Compound & Symmetry & Method & Remark & Result \\
\hline
orthorhombic Cs2PdO2 & Cmc2_1, No. 36 & r2SCAN0 & - & computed band gap 3.5 eV \\
tetragonal Ag2PS4 & I-42m, No. 121 & PBEsol & - & formation energy -0.2 eV per atom \\
cubic barium dioxide & Fm-3m, No. 225 & HSE06 & doubtful: it includes the strain energy of another functional's geometry & energy relative to the I4/mmm structure 1442 meV/atom \\
Hf2SbS & R3m & MACE-MPA-0 (machine-learned potential) & - & shear modulus (Hill average) 47.72 GPa; Young's modulus (Hill average) 125.3 GPa; elastic constant C11 150.6 GPa; elastic constant C12 72.68 GPa; elastic constant C13 98.03 GPa; elastic constant C33 181.2 GPa \\
monoclinic AgZnInS3 & Cm, No. 8 & HISS+SOC & - & computed band gap 2.1 eV \\
TiMo2N & P4/nmm & PBEsol & - & bulk modulus 263 GPa \\
monoclinic ZnN6 & P2_1/c, No. 14 & rVV10 & without LO-TO splitting & highest zone-center phonon 2179 cm⁻¹ \\
TiNbSnC & P-6m2 & HSE06 & - & formation energy -0.7 eV per atom \\